Computed values

Formula & Space group & Theory & Result \\
\hline
Cu3Ga & P63/mmc & r²SCAN & ρ × λ (worst axis) 8.98 ×10⁻¹⁶ Ω m² \\
SrCaRhSi & R3m & r²SCAN+rVV10 & ρ × λ (worst axis) 41.6 ×10⁻¹⁶ Ω m² \\
La6MgZn2 & Immm & r²SCAN & ρ × λ (worst axis) 29.0 ×10⁻¹⁶ Ω m² \\
tetragonal CdPd3 & I4/mmm, tetragonal & r²SCAN & ρ × λ (worst axis) 16.5 ×10⁻¹⁶ Ω m² \\
tetragonal Sn6Au3La2 & I4mm, tetragonal & r²SCAN & ρ × λ (worst axis) 40.1 ×10⁻¹⁶ Ω m² \\
hexagonal In2Pd4GdCa & P-6m2, hexagonal & r²SCAN & ρ × λ (worst axis) 22.3 ×10⁻¹⁶ Ω m² \\
SrLa2Zn3 & P4/mmm & r²SCAN & ρ × λ (worst axis) 27.4 ×10⁻¹⁶ Ω m² \\
YRh2B2 & Fddd & r²SCAN & ρ × λ (worst axis) 26.3 ×10⁻¹⁶ Ω m² \\
tetragonal Ag2CaGe2 & I4/mmm, tetragonal & r²SCAN & ρ × λ (worst axis) 18.6 ×10⁻¹⁶ Ω m² \\
tetragonal CmSiO4 & I41/amd, tetragonal & r²SCAN & ρ × λ (worst axis) 65.9 ×10⁻¹⁶ Ω m²; transport spin polarization 100 % \\
orthorhombic Bi2Sc5 & Cmcm, orthorhombic & r²SCAN & ρ × λ (worst axis) 167 ×10⁻¹⁶ Ω m²; transport spin polarization 6 % \\
tetragonal BiSn3Sc2 & I41/amd, tetragonal & r²SCAN & ρ × λ (worst axis) 39.8 ×10⁻¹⁶ Ω m² \\